DFT results

We ran DFT-PBEsol on Sc3TiN4 [Cmmm] and found that its magnetic moment is 0.00 μB per atom.
When monoclinic ordered Rb₀.₈Na₀.₂NbO₃ [Pm] is calculated with r2SCANh, the magnetic moment is 0.00 μB per atom.
We ran rev-vdW-DF2 on triclinic CuS₂Br₆ [P1̄] and found that its magnetic moment is 0.00 μB per atom.
When monoclinic CuLaTeS [P2₁/c] is calculated with r2SCAN+rVV10, the magnetic moment is 0.00 μB per atom.